{"formula": "Hg₂Tl₆Te₃", "sg": "#2", "xc": "r²SCAN+rVV10", "interband imaginary permittivity ε″ at 0.5 eV": 1.2, "interband imaginary permittivity ε″ at 0.75 eV": 1.9, "interband imaginary permittivity ε″ at 1 eV": 16, "interband imaginary permittivity ε″ at 1.25 eV": 26, "interband imaginary permittivity ε″ at 1.5 eV": 25, "interband imaginary permittivity ε″ at 2 eV": 28}
{"formula": "Ca₂Pt₂Sn", "sg": "#71", "xc": "DFT (r2SCAN)", "R at λ = 450 nm [%]": 40, "R at λ = 550 nm [%]": 46, "R at λ = 633 nm [%]": 51, "R at λ = 650 nm [%]": 53}
{"formula": "C12H13CsO9", "sg": "P-1", "xc": "r²SCAN+rVV10 shifted to the HSE06 gap", "n(589 nm) at 8° from the b axis": 1.64, "index of refraction at 18° to the a-axis for a wavelength of 589 nm": 1.67, "refractive index at 32° from [001] at a wavelength of 589 nm": 1.69}
{"formula": "KTlCl₄", "sg": "#88", "xc": "r²SCAN+rVV10", "elastic stiffness constant C16 [GPa]": -3.3}